First-principles data

With PBE0-D3(BJ)//ωB97X-D3(BJ), we obtain for SiH(NCO)(g) dissociating to SiH(g) and NCO(g) (remark: not checked against measurements) a bond dissociation energy at 0 K of 4.66 eV.

Calculations on the gas-phase dissociation B(vinyl)Cl2 → B(vinyl)Cl + Cl with B2GP-PLYP-D3(BJ)//ωB97X-D3(BJ) (remark: not checked against measurements) yield a bond dissociation energy at 0 K of 5.14 eV.

Calculations on the gas-phase dissociation NbOF → NbF + O with PBE0-D3(BJ)//ωB97X-D3(BJ) (remark: not checked against measurements) yield a bond dissociation energy at 0 K of 7.26 eV.

Calculations on the gas-phase dissociation Sn(NMe2)4 → Sn(NMe2)3 + NMe2 with B2GP-PLYP-D3(BJ)//ωB97X-D3(BJ) (remark: not checked against measurements) yield a bond dissociation energy at 0 K of 2.40 eV.

Calculations on the reaction TeOF<sub>3</sub>(g) → TeOF<sub>2</sub>(g) + F(g) with ωB97M-V//ωB97X-D3(BJ) (remark: not checked against measurements) yield a bond dissociation energy at 0 K of 1.93 eV.

Calculations on the gas-phase dissociation RuCpMe(CO) → RuCpMe + CO with ωB97M-V//ωB97X-D3(BJ) (remark: not checked against measurements; far from the other functionals) yield a bond dissociation energy at 0 K of 1.76 eV.

Calculations on the gas-phase dissociation SiMe2(OSiMe3)2 → CH3Si(O)(CH3)OSi(CH3)3 + SiMe3 (parent molecule: octamethyltrisiloxane) with PBE0-D3(BJ)//ωB97X-D3(BJ) (remark: not checked against measurements) yield a bond dissociation energy at 0 K of 5.65 eV.

With PBE0-D3(BJ)//ωB97X-D3(BJ), we obtain for the gas-phase dissociation CoCl(tmeda) → Co(tmeda) + Cl (tmeda: tetramethylethylenediamine) (remark: not checked against measurements; a ground state's spin is unsure) a bond dissociation energy at 0 K of 5.05 eV.